First-principles data

DFT (r2SCAN) run on In₂PBi (I4̄2d, No. 122) finished: VRH shear modulus G = 24.18 GPa, polycrystalline Young's modulus (Hill) = 62.34 GPa, C11 = 71.02 GPa, C12 = 37.82 GPa, C13 = 39.00 GPa, C33 = 69.09 GPa
LAK run on Mg4InNbO8 (F-43m) finished: orientationally averaged effective hole mass (harmonic average) = 1.083 mₑ